Crystal; Symmetry; Case; Theory; Remark; Result
ZnSiSe3; Cm; bands: hse06, direction: fastest, kelvin: 300, field: 100, length: 50; ensemble Monte Carlo (on r2SCAN's valleys corrected by HSE06); with couplings borrowed from higher states, still rising where the simulation ends; peak electron drift velocity 1.60 10⁷ cm/s
ZnSe; -; bands: hse06, direction: fastest, kelvin: 300, field: 100, length: 50; ensemble Monte Carlo (on r2SCAN's valleys corrected by HSE06); -; "peak electron drift velocity 1.83 10⁷ cm/s; electric field to reach 90% of the maximum electron drift velocity 22 kV/cm; electric field at peak electron drift velocity 29 kV/cm; drop in electron drift velocity from its peak to its value at twice the peak field 35 %; v_drift (electrons, F = 100 kV/cm) 0.89 10⁷ cm/s; average electron energy at 100 kV/cm 1.218 eV"
AgInSnSe4; I-4; bands: hse06, direction: fastest, kelvin: 300, field: 100, length: 50; ensemble Monte Carlo (on r2SCAN's valleys corrected by HSE06); -; "peak electron drift velocity 1.35 10⁷ cm/s; electric field to reach 90% of the maximum electron drift velocity 14 kV/cm; electric field at peak electron drift velocity 19 kV/cm; drop in electron drift velocity from its peak to its value at twice the peak field 26 %; v_drift (electrons, F = 100 kV/cm) 0.62 10⁷ cm/s; average electron energy at 100 kV/cm 0.655 eV"
tetragonal MgIn2GeP4; I-42m; bands: hse06, direction: fastest, kelvin: 300, field: 100, length: 50; ensemble Monte Carlo (on r2SCAN's valleys corrected by HSE06); -; "peak electron drift velocity 1.56 10⁷ cm/s; electric field to reach 90% of the maximum electron drift velocity 12 kV/cm; electric field at peak electron drift velocity 17 kV/cm; drop in electron drift velocity from its peak to its value at twice the peak field 25 %; v_drift (electrons, F = 100 kV/cm) 0.76 10⁷ cm/s; average electron energy at 100 kV/cm 0.330 eV"
tetragonal Be5ZnAs2Se3; I-4m2; bands: hse06, direction: fastest, kelvin: 300, field: 100, length: 50; ensemble Monte Carlo (on r2SCAN's valleys corrected by HSE06); with couplings borrowed from higher states, still rising where the simulation ends; peak electron drift velocity 0.44 10⁷ cm/s
AgGaGeSe4; I-4; bands: hse06, direction: fastest, kelvin: 300, field: 100, length: 50; ensemble Monte Carlo (on r2SCAN's valleys corrected by HSE06); still rising where the simulation ends; peak electron drift velocity 1.14 10⁷ cm/s
triclinic AgHgZnInSeS3; P1; bands: hse06, direction: fastest, kelvin: 300, field: 100, length: 50; ensemble Monte Carlo (on r2SCAN's valleys corrected by HSE06); -; "peak electron drift velocity 1.85 10⁷ cm/s; electric field to reach 90% of the maximum electron drift velocity 26 kV/cm; electric field at peak electron drift velocity 34 kV/cm; drop in electron drift velocity from its peak to its value at twice the peak field 28 %; v_drift (electrons, F = 100 kV/cm) 1.07 10⁷ cm/s; average electron energy at 100 kV/cm 0.989 eV"
tetragonal In4Al3P7; I-4m2; bands: hse06, direction: fastest, kelvin: 300, field: 100, length: 50; ensemble Monte Carlo (on r2SCAN's valleys corrected by HSE06); with couplings borrowed from higher states; "peak electron drift velocity 1.01 10⁷ cm/s; electric field to reach 90% of the maximum electron drift velocity 62 kV/cm; drop in electron drift velocity from its peak to its value at twice the peak field 14 %; v_drift (electrons, F = 100 kV/cm) 1.01 10⁷ cm/s; average electron energy at 100 kV/cm 0.141 eV; average electron velocity over the first 50 nm at 100 kV/cm 1.05 10⁷ cm/s"
orthorhombic Hg2Zn3Se5; Imm2; bands: hse06, direction: fastest, kelvin: 300, field: 100, length: 50, deformation: 0.63; ensemble Monte Carlo (on r2SCAN's valleys corrected by HSE06, with an input set by hand); with an input chosen by hand; "peak electron drift velocity 1.87 10⁷ cm/s; electric field to reach 90% of the maximum electron drift velocity 13 kV/cm; electric field at peak electron drift velocity 17 kV/cm; drop in electron drift velocity from its peak to its value at twice the peak field 34 %; average electron velocity over the first 50 nm at 100 kV/cm 4.33 10⁷ cm/s; μe along the field (Monte Carlo) 1300 cm²/Vs"
LiGa2AsTe2; I-4m2; bands: hse06, direction: fastest, kelvin: 300, field: 100, length: 50, height: 0.5; ensemble Monte Carlo (on r2SCAN's valleys corrected by HSE06, with an input set by hand); with an input chosen by hand; "peak electron drift velocity 1.63 10⁷ cm/s; electric field to reach 90% of the maximum electron drift velocity 13 kV/cm; electric field at peak electron drift velocity 18 kV/cm; drop in electron drift velocity from its peak to its value at twice the peak field 23 %; v_drift (electrons, F = 100 kV/cm) 0.86 10⁷ cm/s; average electron energy at 100 kV/cm 0.784 eV"
monoclinic Ag2In4Se7; C2; bands: hse06, direction: fastest, kelvin: 300, field: 20, length: 50; ensemble Monte Carlo (on r2SCAN's valleys corrected by HSE06); -; "peak electron drift velocity 1.63 10⁷ cm/s; electric field to reach 90% of the maximum electron drift velocity 14 kV/cm; electric field at peak electron drift velocity 19 kV/cm; drop in electron drift velocity from its peak to its value at twice the peak field 32 %; v_drift (electrons, F = 20 kV/cm) 1.63 10⁷ cm/s; average electron energy at 20 kV/cm 0.355 eV"
rhombohedral Ca2MgTe3; R-3m; bands: hse06, direction: fastest, kelvin: 300, field: 100, length: 50, alpha: 1.51; ensemble Monte Carlo (on r2SCAN's valleys corrected by HSE06, with an input set by hand); with an input chosen by hand; "peak electron drift velocity 0.95 10⁷ cm/s; electric field to reach 90% of the maximum electron drift velocity 110 kV/cm; v_drift (electrons, F = 100 kV/cm) 0.82 10⁷ cm/s; average electron energy at 100 kV/cm 0.093 eV; average electron velocity over the first 50 nm at 100 kV/cm 0.78 10⁷ cm/s; μe along the field (Monte Carlo) 110 cm²/Vs"
monoclinic Li3MgGeP3; Cm; bands: hse06, direction: fastest, kelvin: 300, field: 100, length: 50; ensemble Monte Carlo (on r2SCAN's valleys corrected by HSE06); with couplings borrowed from higher states, still rising where the simulation ends; peak electron drift velocity 1.86 10⁷ cm/s
chalcopyrite InGaP2; I-42d; bands: hse06, direction: fastest, kelvin: 300, field: 100, length: 50, height: 0.17; ensemble Monte Carlo (on r2SCAN's valleys corrected by HSE06, with an input set by hand); with an input chosen by hand; "peak electron drift velocity 1.27 10⁷ cm/s; electric field to reach 90% of the maximum electron drift velocity 5.6 kV/cm; drop in electron drift velocity from its peak to its value at twice the peak field 14 %; v_drift (electrons, F = 100 kV/cm) 0.97 10⁷ cm/s; average electron energy at 100 kV/cm 0.367 eV; average electron velocity over the first 50 nm at 100 kV/cm 2.12 10⁷ cm/s"
tetragonal MgCdTe2; I-42d; bands: hse06, direction: fastest, kelvin: 300, field: 100, length: 50; ensemble Monte Carlo (on r2SCAN's valleys corrected by HSE06); -; "peak electron drift velocity 1.43 10⁷ cm/s; electric field to reach 90% of the maximum electron drift velocity 24 kV/cm; electric field at peak electron drift velocity 31 kV/cm; drop in electron drift velocity from its peak to its value at twice the peak field 35 %; v_drift (electrons, F = 100 kV/cm) 0.68 10⁷ cm/s; average electron energy at 100 kV/cm 0.734 eV"
MgInAlS4; Imma; bands: hse06, direction: fastest, kelvin: 300, field: 100, length: 50; ensemble Monte Carlo (on r2SCAN's valleys corrected by HSE06); -; "peak electron drift velocity 2.27 10⁷ cm/s; electric field to reach 90% of the maximum electron drift velocity 68 kV/cm; electric field at peak electron drift velocity 99 kV/cm; drop in electron drift velocity from its peak to its value at twice the peak field 21 %; v_drift (electrons, F = 100 kV/cm) 2.27 10⁷ cm/s; average electron energy at 100 kV/cm 0.308 eV"
Li2BeSe2; Ibam; bands: hse06, direction: fastest, kelvin: 300, field: 100, length: 50; ensemble Monte Carlo (on r2SCAN's valleys corrected by HSE06); -; "peak electron drift velocity 0.91 10⁷ cm/s; electric field to reach 90% of the maximum electron drift velocity 380 kV/cm; drop in electron drift velocity from its peak to its value at twice the peak field 14 %; v_drift (electrons, F = 100 kV/cm) 0.38 10⁷ cm/s; average electron energy at 100 kV/cm 0.055 eV; average electron velocity over the first 50 nm at 100 kV/cm 0.37 10⁷ cm/s"
orthorhombic CdSiSe2S; C2221; bands: hse06, direction: fastest, kelvin: 300, field: 100, length: 50, height: 0.22; ensemble Monte Carlo (on r2SCAN's valleys corrected by HSE06, with an input set by hand); with an input chosen by hand; "peak electron drift velocity 0.89 10⁷ cm/s; electric field to reach 90% of the maximum electron drift velocity 37 kV/cm; electric field at peak electron drift velocity 52 kV/cm; drop in electron drift velocity from its peak to its value at twice the peak field 32 %; v_drift (electrons, F = 100 kV/cm) 0.63 10⁷ cm/s; average electron energy at 100 kV/cm 0.202 eV"
Mg2HgIn2SnGe2P8; P-4; bands: hse06, direction: fastest, kelvin: 300, field: 100, length: 50; ensemble Monte Carlo (on r2SCAN's valleys corrected by HSE06); -; "peak electron drift velocity 1.54 10⁷ cm/s; electric field to reach 90% of the maximum electron drift velocity 12 kV/cm; drop in electron drift velocity from its peak to its value at twice the peak field 13 %; v_drift (electrons, F = 100 kV/cm) 0.83 10⁷ cm/s; average electron energy at 100 kV/cm 0.454 eV; average electron velocity over the first 50 nm at 100 kV/cm 2.79 10⁷ cm/s"
orthorhombic InAl3P4; Pmn21; bands: hse06, direction: fastest, kelvin: 300, field: 100, length: 50; ensemble Monte Carlo (on r2SCAN's valleys corrected by HSE06); -; "peak electron drift velocity 1.06 10⁷ cm/s; electric field to reach 90% of the maximum electron drift velocity 52 kV/cm; drop in electron drift velocity from its peak to its value at twice the peak field 6 %; v_drift (electrons, F = 100 kV/cm) 1.05 10⁷ cm/s; average electron energy at 100 kV/cm 0.166 eV; average electron velocity over the first 50 nm at 100 kV/cm 1.16 10⁷ cm/s"
trigonal MgZnO2; P3m1; bands: hse06, direction: fastest, kelvin: 300, field: 300, length: 50, deformation: 0.5; ensemble Monte Carlo (on r2SCAN's valleys corrected by HSE06, with an input set by hand); with an input chosen by hand, still rising where the simulation ends; peak electron drift velocity 2.22 10⁷ cm/s
rhombohedral Mg3Si2Te6; R-3; bands: hse06, direction: fastest, kelvin: 300, field: 100, length: 50; ensemble Monte Carlo (on r2SCAN's valleys corrected by HSE06); -; "peak electron drift velocity 1.21 10⁷ cm/s; electric field to reach 90% of the maximum electron drift velocity 37 kV/cm; electric field at peak electron drift velocity 48 kV/cm; drop in electron drift velocity from its peak to its value at twice the peak field 35 %; v_drift (electrons, F = 100 kV/cm) 0.76 10⁷ cm/s; average electron energy at 100 kV/cm 0.505 eV"
Cd3Ga2As2Se2S; Imm2; bands: hse06, direction: fastest, kelvin: 300, field: 100, length: 50; ensemble Monte Carlo (on r2SCAN's valleys corrected by HSE06); -; "peak electron drift velocity 2.25 10⁷ cm/s; electric field to reach 90% of the maximum electron drift velocity 10 kV/cm; electric field at peak electron drift velocity 14 kV/cm; drop in electron drift velocity from its peak to its value at twice the peak field 33 %; average electron velocity over the first 50 nm at 100 kV/cm 4.90 10⁷ cm/s; μe along the field (Monte Carlo) 2500 cm²/Vs"
ThAsH; P63/mmc; bands: hse06, direction: fastest, kelvin: 300, field: 100, length: 50; ensemble Monte Carlo (on r2SCAN's valleys corrected by HSE06); -; "peak electron drift velocity 2.30 10⁷ cm/s; electric field to reach 90% of the maximum electron drift velocity 35 kV/cm; electric field at peak electron drift velocity 50 kV/cm; drop in electron drift velocity from its peak to its value at twice the peak field 30 %; v_drift (electrons, F = 100 kV/cm) 1.61 10⁷ cm/s; average electron energy at 100 kV/cm 0.680 eV"
tetragonal ZnBeTe2; P-4m2; bands: hse06, direction: fastest, kelvin: 300, field: 100, length: 50; ensemble Monte Carlo (on r2SCAN's valleys corrected by HSE06); -; "peak electron drift velocity 1.07 10⁷ cm/s; electric field to reach 90% of the maximum electron drift velocity 33 kV/cm; drop in electron drift velocity from its peak to its value at twice the peak field 14 %; v_drift (electrons, F = 100 kV/cm) 0.94 10⁷ cm/s; average electron energy at 100 kV/cm 0.266 eV; average electron velocity over the first 50 nm at 100 kV/cm 1.28 10⁷ cm/s"
BeSiSe3; Cm; bands: hse06, direction: fastest, kelvin: 300, field: 100, length: 50; ensemble Monte Carlo (on r2SCAN's valleys corrected by HSE06); with couplings borrowed from higher states, still rising where the simulation ends; peak electron drift velocity 2.08 10⁷ cm/s
chalcopyrite BeGeAs2; -; bands: hse06, direction: fastest, kelvin: 300, field: 100, length: 50; ensemble Monte Carlo (on r2SCAN's valleys corrected by HSE06); -; "peak electron drift velocity 0.77 10⁷ cm/s; electric field to reach 90% of the maximum electron drift velocity 22 kV/cm; drop in electron drift velocity from its peak to its value at twice the peak field 8 %; v_drift (electrons, F = 100 kV/cm) 0.67 10⁷ cm/s; average electron energy at 100 kV/cm 0.272 eV; average electron velocity over the first 50 nm at 100 kV/cm 1.03 10⁷ cm/s"
K4In3GaP4; Pm; bands: hse06, direction: fastest, kelvin: 300, field: 100, length: 50; ensemble Monte Carlo (on r2SCAN's valleys corrected by HSE06); with couplings borrowed from higher states, still rising where the simulation ends; peak electron drift velocity 1.17 10⁷ cm/s
tetragonal NaBeP; P4/nmm; bands: hse06, direction: fastest, kelvin: 300, field: 100, length: 50; ensemble Monte Carlo (on r2SCAN's valleys corrected by HSE06); with couplings borrowed from higher states; "peak electron drift velocity 1.34 10⁷ cm/s; electric field to reach 90% of the maximum electron drift velocity 160 kV/cm; drop in electron drift velocity from its peak to its value at twice the peak field 12 %; v_drift (electrons, F = 100 kV/cm) 1.01 10⁷ cm/s; average electron energy at 100 kV/cm 0.068 eV; average electron velocity over the first 50 nm at 100 kV/cm 0.96 10⁷ cm/s"
rock-salt MgS; Fm-3m; -; ensemble Monte Carlo (on r2SCAN's valleys corrected by HSE06); -; "peak electron drift velocity 1.79 10⁷ cm/s; electric field to reach 90% of the maximum electron drift velocity 230 kV/cm; μe along the field (Monte Carlo) 140 cm²/Vs; average electron energy at 100 kV/cm 0.054 eV; average electron velocity over the first 50 nm at 100 kV/cm 0.85 10⁷ cm/s; v_drift (electrons, F = 100 kV/cm) 0.89 10⁷ cm/s"
orthorhombic CdSnP2; Pna21; bands: hse06, direction: fastest, kelvin: 300, field: 20, length: 50; ensemble Monte Carlo (on r2SCAN's valleys corrected by HSE06); -; "peak electron drift velocity 2.30 10⁷ cm/s; drop in electron drift velocity from its peak to its value at twice the peak field 33 %; v_drift (electrons, F = 20 kV/cm) 1.53 10⁷ cm/s; average electron velocity over the first 50 nm at 20 kV/cm 2.28 10⁷ cm/s"
triclinic Li2Cd3GeTe3Se2S; P1; bands: hse06, direction: fastest, kelvin: 300, field: 100, length: 50; ensemble Monte Carlo (on r2SCAN's valleys corrected by HSE06); -; "peak electron drift velocity 1.01 10⁷ cm/s; electric field to reach 90% of the maximum electron drift velocity 73 kV/cm; drop in electron drift velocity from its peak to its value at twice the peak field 18 %; v_drift (electrons, F = 100 kV/cm) 1.00 10⁷ cm/s; average electron energy at 100 kV/cm 0.176 eV; average electron velocity over the first 50 nm at 100 kV/cm 1.08 10⁷ cm/s"